Simulation summary

compound	system	method	remark	C_Q(¹⁷O) [MHz]	asymmetry ηQ of the quadrupole coupling tensor
amorphous phase of InGaZnO4 (270 K/ps quench)	O atom (neighbours Zn at 1.88 Å (which has 4 O), Zn at 1.92 Å (4 O), Zn at 1.98 Å (4 O), Zn at 2.14 Å (5 O); 3.51 Å from the defect) at an O vacancy (charge 0; the missing O was bonded to 1 In, 1 Ga and 2 Zn; nearest metals Zn at 1.7 Å, Zn at 1.7 Å, Ga at 1.7 Å, In at 2.4 Å and In at 3.4 Å)	LAK on r²SCAN geometries	such values missed their lab check; a learned potential made the glass; includes a lasting rearrangement of the glass; the sign means little, as η is near 1	3.20	0.94